First-principles data

Q: What does r2SCAN+rVV10 give for a surface O atom (bonded to H and Si, and to B of the adsorbate; donating an H bond to O; level with the adsorbate-free surface's top heavy atom) beside intact adsorbed BH3 on α-cristobalite SiO2(101) with 4.9 single silanols per nm² (coverage 0.61 per nm²)?
A: The bond length d(O-H) is 0.97 Å, the bond length d(O-Si) is 1.67 Å, the O(surface)-B(adsorbate) bond distance is 1.65 Å and the H···O distance as donor D in D–H···O is 2.16 Å.

Task: estimate the r2SCAN+rVV10 result for a surface O atom (bonded to H and Al, and to Si of the adsorbate; 0.3 Å below the adsorbate-free surface's top heavy atom) beside intact adsorbed SiH2 on non-crystalline Al2O3 carrying 7.2 OH per nm² of surface (surface coverage 0.90 nm⁻²) (remark: one small patch, and a learned potential made the glass; the surface is metastable, as it has a lower form; at best metastable, as a reacted form is lower; a bond of the surface opens).
Answer: bond length d(O-H) 0.96 Å, bond length d(O-Al) 1.84 Å and O(surface)-Si(adsorbate) bond distance 1.86 Å